First-principles data

Compound; Space group; Method; E_form [eV atom⁻¹]; measured
Nd(HSeO3)(SeO3)·2H2O; P212121; r2SCAN+rVV10; -1.48; -
triclinic Pt₂Rh₂Mo₃; P-1; r²SCAN; -0.22; -
rhombohedral Zr₃La₅N₈; R-3m; r²SCAN; -1.65; -
Fr2NpI6; Fm-3m; r2SCAN+U; -1.48; -
rhombohedral ZnRhNiBa; R3m; r²SCAN; -0.27; -
orthorhombic Ra₂PoF₈; Imm2; r²SCAN; -3.35; -
Mn4Ni2GeSi; P-4m2; r²SCAN; -0.26; -
hexagonal AlCoPa; P-62m; r²SCAN; -0.45; -
orthorhombic Zn₂RuY; Pnma; r²SCAN; -0.34; -
orthorhombic OsRuRbO₆; Imma; r²SCAN; -1.30; -
orthorhombic Dy₂Se₃; Pnma; r²SCAN; -2.17; Dy2Se3 (phase not stated): formation enthalpy -2 eV/atom (direct synthesis calorimetry)
trigonal Fe₂MnI₆Br₂; P-3; r2SCAN+U+rVV10; -0.44; -
trigonal TiRhMnO₆; P-31c; r2SCAN+U; -1.94; -
BaSr2ZnO4; Cmcm; r²SCAN; -2.60; -
rhombohedral Au₄Mg₂LaCa; R-3m; r²SCAN; -0.74; -
orthorhombic MnLa₂Si; Amm2; r²SCAN; -0.43; -